First-principles data

scalar-relativistic CCSD(T) run on an isolated pair of neutral Kr and Zr atoms, lowest electronic state found, spin-unrestricted (remark: unlike r2SCAN's) finished: 2M_S at R = 2.6 Å = 2, 2M_S at R = 2.8 Å = 2, 2M_S at R = 3 Å = 2
PBE0-D3(BJ) run on gaseous CH2CHC(O)CHCHCCH finished: shortest C–H bond = 1.060 Å, d_max(C-H) = 1.09 Å, smallest C-C internuclear separation = 1.200 Å, longest bonded C-C distance = 1.48 Å, d(C-O) = 1.22 Å
LAK on r2SCAN geometries run on amorphous In-Zn-O with In:Zn = 1:1, O atom (bonded to 4 In; 2.27 Å from the defect) at interstitial H (charge -1; as a hydroxyl; nearest metals Zn at 2.2 Å, Zn at 2.4 Å, In at 2.6 Å, In at 2.6 Å and In at 2.7 Å) (remark: such values missed their lab check; a learned potential made the glass; metals trap two of the electrons, and in HSE06 such forms are almost never as stable as charge +1; includes a lasting rearrangement of the glass) finished: C_Q(¹⁷O) = -2.04 MHz
r²SCAN run on intermetallic PtAl₂ in Fm3̄m, bound C–vacancy pair, with the vacancy on the Pt site,, carbon with 8 Al in its first coordination shell finished: QTAIM atomic charge q(C) = -2.80 e, carbon atomic volume V from Bader partitioning = 22.5 Å^3
PBE0-D3(BJ) run on gaseous WO2(NEtMe)2 finished: molecular dipole = 5.10 D, highest occupied molecular orbital (HOMO) energy = -6.58 eV, calculated energy difference between the LUMO and the HOMO = 5.77 eV, zero-point vibrational energy = 598.0 kJ mol⁻¹, standard molar entropy at 298 K = 528 J/(mol K), harmonic frequency of the mode with the highest IR intensity = 3009 cm-1
rev-vdW-DF2//r2SCAN+rVV10 run on a-HfO₂ (6.7 OH/nm²), H2O adsorbed on a full inhibitor layer of hexafluoroacetylacetone (enol) (bound by Hhfac + OH* → C5HO2F6* + H2O; 2.5 per nm²), 1.19 nm² surface unit cell (remark: r2SCAN+rVV10 missed its lab check on layers' densities and losses; one patch of a glass that a learned potential made) finished: molecular E_ads, negative for exothermic adsorption = -0.70 eV
r²SCAN run on interstitial In in a-SiCN:H with 39 at.% H, charge state +2, averaged over the lowest-energy site in each cell (remark: the glass is a bond-switching model; charge or spin leaves the guest in some cells) finished: electrons lost by In according to Bader charge analysis = 0.97 e, M_tot = 1 Bohr magnetons
transition-state theory on rev-vdW-DF2//r2SCAN+rVV10 run on amorphous SiO2 with 4.1 OH per nm², reaction O-H* + Mo(cht)(CO)3 → O-Mo(CO)3(cht·H)* (Mo(cht)(CO)3 = tricarbonyl(cycloheptatriene)molybdenum) at a full inhibitor layer of (dimethylamino)trimethylsilane (bound by SiMe3(NMe2) + H* → SiC3H9* + C2H7N; 2.8 per nm²), 1.45 nm² cell, gas at 10 Pa (remark: not checked against measurements; an upper limit; from a constrained structure, not a true saddle; one patch of a glass that a learned potential made; the final products' energy is unknown; the slab has a lower form; the true top may be higher; with estimated vibrations) finished: log10 of the net rate per site in s⁻¹ at 150 °C, ignoring competing reactions = -22.6, log10 of the net rate per site in s⁻¹ at 250 °C, ignoring competing reactions = -18.6, log10 of the net rate per site in s⁻¹ at 350 °C, ignoring competing reactions = -15.8
B2GP-PLYP-D3(BJ)//ωB97X-D3(BJ) run on reaction PtBr₃(g) + e⁻ → PtBr₂(g) + Br⁻(g) (remark: not checked against measurements) finished: thermochemical threshold E_th(0 K) = -1.51 eV
RPBE on rev-vdW-DF2 geometries run on single V atom on freestanding 1H-NbS₂ monolayer with an S divacancy formed by removing the top and bottom S atoms of one column (remark: not checked against measurements) finished: barrier to cross the sheet from its landing position = 2.09 eV
PBEsol ΔSCF on r2SCAN+rVV10 geometries run on a-Si₃N₄ with 4.3 NH₂/nm² and 4.3 NH/nm², F atom (bonded to Si of the surface; the higher in binding energy of 2 such) of reacted F2 (split into 2 × F (on Si)), areal coverage of 0.86 per square nanometer (remark: not checked against measurements; one small patch, and a learned potential made the glass; the surface is metastable, as it has a lower form; other products may be lower) finished: chemical shift ΔE_b of the fluorine 1s binding energy relative to fluorine bonded to fluorine in F₂ vapour = -6.87 eV
r2SCAN + Kubo-Greenwood on PBEsol geometries run on HfN in Fm-3m, randomly placed H atoms on N sites, 12.0 per 100 lattice sites, or 24% of the N sites, atoms at rest, averaged over directions (remark: not checked against measurements) finished: ρ_0 = 156 μΩ cm, ρ_res/c (c = defect concentration) = 13 μΩ cm per % of sites
RPBE on r2SCAN geometries run on amorphous Ta₄N₅ with one Ta atom replaced by Y, mean across local environments, one per site (remark: not checked against measurements; a learned potential made the glass) finished: substitution energy relative to bulk Y and bulk Ta = -0.84 eV
RPBE + transition-state theory with r2SCAN vibrations run on intermetallic AuAl in P2₁/m, stoichiometric, monoclinic cell with β = 92° (remark: the same calculation in r2SCAN missed its lab check on diffusion in compounds; a lower path may exist) finished: Arrhenius activation energy at 300 °C of the net-transport (not tracer) diffusivity of Au (across (001)) = 1.76 eV, log10 of the net-transport (not tracer) diffusivity of Au in cm²/s at 100 °C (across (001)) = -24.4, log10 of the net-transport (not tracer) diffusivity of Au in cm²/s at 300 °C (across (001)) = -16.1, log10 of the net-transport (not tracer) diffusivity of Au in cm²/s at 400 °C (across (001)) = -13.8
rev-vdW-DF2 run on formation of cyclo[CH(SiCl)CHCHCHCH]* and Cl* from cyclo[CH(SiCl₂)CHCHCHCH]* on the Si termination of MnP-type RhSi(011) (lattice constants b < a < c) (remark: this method missed its lab check) finished: reaction barrier measured from the adsorbed reactant = 0.41 eV
HSE06-D3(BJ)//r2SCAN+rVV10 run on Ge(100)-(2×1), with one Br on each dimer atom, etch step (*Ge)2(*GeBr)GeBr → the surface without it + GeBr2(g) (GeBr2 leaving, with its neighbour's Br), 1.28 nm² cell (remark: r2SCAN+rVV10 missed its lab check on barriers; for the first to leave a perfect terrace) finished: barrier height = 3.22 eV, reverse barrier height referenced to the adsorbed products = 0.17 eV, overall activation energy with desorption included, taken as the largest climb from any state to a later one = 4.12 eV
harmonic transition-state theory on r2SCAN+rVV10//rev-vdW-DF2 run on reaction TaH3(cyclo[CCHCHCHCH])(Cp)* → TaH3(Cp)* + cyclo[CCHCHCHCH]* on Si-terminated TaSi2(10-12) (remark: the same calculation in rev-vdW-DF2 missed its lab check on barriers; the surface itself rearranges; the barrier may be too low, as DFT didn't follow the whole path) finished: lg(k_rev/s⁻¹) at 300 °C, site-normalised, unit coverages = 0.0
r2SCAN+rVV10 run on a-C:H network whose H atomic fraction is 36% (represented by C₉₆H₅₄), one NH3 molecule, at the saddle point for passage through one cell's bottleneck, whose centre lies 1.77 Å from the closest atom of the undistorted glass network, closest approach 1.65 Å between H and H (remark: the glass is a bond-switching model; for the intact gas, which may also react with the glass) finished: maximum guest harmonic frequency in the frozen-host approximation = 3630 cm-1, ω_harm of the guest (2nd highest mode, fixed host) = 3610 cm-1, 3rd highest harmonic normal-mode frequency of the gas species with the glass network fixed = 3490 cm-1, 4th highest harmonic frequency of the guest (host atoms fixed) = 1670 cm-1, 5th highest harmonic frequency of the guest (host atoms fixed) = 1650 cm-1, 6th highest harmonic frequency of the guest (host atoms fixed) = 1140 cm-1
ωB97M-V//PBE0-D3(BJ) run on gaseous NiI2 finished: energy of the BS singlet above the triplet = 63.0 kJ mol⁻¹
r²SCAN run on rock salt ZnO with Mg on 25% of the cation sites, stress-free, one quasi-random Zn36Mg12O48 cell (remark: the same calculation in r2SCAN+rVV10 missed its lab check) finished: relative energy with respect to the wurtzite phase = 97.2 meV per formula unit
rev-vdW-DF2 run on Co(CH3CH(CH3)NCHCHNC(CH3)CH3) adsorbed on Al/Co-terminated CoAl(110) finished: shortest Co–Al bond length between adsorbate and surface = 2.26 Å, d_min(Co_ads-Co_surf) = 2.41 Å, shortest C–Co bond length between adsorbate and surface = 2.06 Å, shortest C–Al bond length between adsorbate and surface = 2.48 Å, shortest N–Co bond length between adsorbate and surface = 1.94 Å, d_max(C-C) within the adsorbate = 1.53 Å
r2SCAN+rVV10 on rev-vdW-DF2 geometries run on clean copper (111) surface, ordered monolayer of the carboxylic acid C7H5F9O2 (R-COOH → RCOO* + ½ H2, R = 1H,1H,2H,2H-perfluorohexyl) (remark: not checked against measurements; a small difference, which magnifies errors) finished: incremental reaction energy per added molecule (2.60 → 3.04 nm⁻², negative if exothermic) = -2.1 eV, incremental reaction energy per added molecule (3.04 → 3.64 nm⁻², negative if exothermic) = -1.4 eV
transition-state theory on r2SCAN-D4//PBE0-D3(BJ) run on the gas-phase reaction Ir(MeCp)(chd) + HF → IrF(chd) + MeCpH, chd: 1,3-cyclohexadiene (remark: not checked against measurements; the saddle lies below the separated products; the barrier from the reactants' complex may be much higher) finished: log10 k_eff (s⁻¹) per molecule at 100 Pa co-reactant pressure and 200 °C = -8.1, log10 k_eff (s⁻¹) per molecule at 100 Pa co-reactant pressure and 300 °C = -6.2, log10 k_eff (s⁻¹) per molecule at 100 Pa co-reactant pressure and 400 °C = -4.9
r²SCAN run on amorphous In-Ga-Zn oxide (In:Ga:Zn = 3:2:1), In atom (with a share of the trapped electrons; neighbours O at 2.16, 2.18, 2.20, 2.22 and 2.33 Å; nearest metal Zn at 3.13 Å; 1.8 Å from the defect) at an O vacancy (charge 0; the missing O was bonded to 2 In and 1 Ga; nearest metals In at 1.7 Å, In at 1.8 Å, Ga at 2.4 Å, In at 3.0 Å and Ga at 3.4 Å) (remark: a learned potential made the glass) finished: number of s electrons gained within the atom's sphere on introducing the defect = 0.05